Crystal; Space group; System; Functional; Remark; Work function [eV]
tetragonal RuTi2; I4/mmm, #139; (100) face, d_slab = 4.6 Å; HSE06; -; 3.4
Y3Rh2Ag; P4/mmm; (101) surface, 9.7 Å film; PBEsol; -; 3.4
rhombohedral Cu2NiSr; R3m, #160; (11-20) face, d_slab = 4.1 Å; HSE06; -; 3.6
monoclinic AlZnMg3; C2/m, #12; (110) face, d_slab = 16.7 Å; r2SCAN+D3(BJ); -; 3.8
monoclinic Ti2Hf2Se5Te3; Pm, #6; nanosheet, number of layers: 3; rVV10; -; 5.1
hexagonal GaCuMn; P-6m2, #187; (11-20) face, d_slab = 10.2 Å; PBEsol; -; 4.7
RhPt2Al3; -; (110) film, about 8 Å thick, with Cu for the outermost Al; PBEsol; -; 4.9
orthorhombic Ag2Mg5Ca; Immm, #71; (010) face, d_slab = 13.0 Å; r2SCAN+D3(BJ)-ATM; -; 3.4
hexagonal Cu6Y2Ca; P6/mmm, #191; (10-10) face, d_slab = 18.8 Å; PBEsol; -; 3.7
L21 Ru2TiSi; -; (110) face, d_slab = 14.7 Å; r2SCAN; -; 4.3
LaPdSn; Pnma; (001) surface, 11.9 Å film; r2SCAN; -; 2.9
tetragonal GaPd2Ti2Sb; I-42d, #122; (110) face, d_slab = 4.3 Å; LDA; -; 4.2
GeO; -; arsenic-on-oxygen substitution in a sheet, 6.25% As-doped; WC; -; 5.0
TiNbMoCo; Imm2; (100) surface, 9.6 Å film; HSE06; -; 3.9
Mg2Y3Sc; P4/mmm; (101) surface, 7.0 Å film; r2SCAN+SOC; doubtful: the cells may differ in a second way, such as a distortion that only some of them made, so their differences needn't come from the stated change; 3.2
rhombohedral Ni2PdPt; R3m, #160; (11-20) face, d_slab = 6.7 Å; r2SCAN; -; 4.7
tetragonal GaZnTiHf; I-4m2, #119; (100) face, d_slab = 8.2 Å; r2SCAN+SOC; -; 4.0
HfAuIn; Cmcm; (001) surface, 5.1 Å film; rev-vdW-DF2; -; 4.2
alpha-RuI3; R-3, #148; nanosheet, number of layers: 2; r2SCAN+rVV10+SOC; -; 5.5
Ir2Co; -; (110) film, about 9 Å thick ({100} on the underlying cubic axes), with Rh for the outermost Co; rev-vdW-DF2; -; 5.7
tetragonal Zr4HfC4; I4/m, #87; (101) face, d_slab = 11.8 Å; optPBE-vdW; -; 3.2
ScPtCu; I4mm; (100) surface, 6.7 Å film; r2SCAN; -; 3.6
Ta5WRu4; P4/mmm; (110) surface, 9.0 Å film; r2SCAN+SOC; -; 4.6
cubic AlFeRuTa; F-43m, #216; (110) face, d_slab = 17.0 Å; r2SCAN+rVV10; doubtful: the cells may be in different spin or electronic states, so their differences needn't come from the stated change; 4.7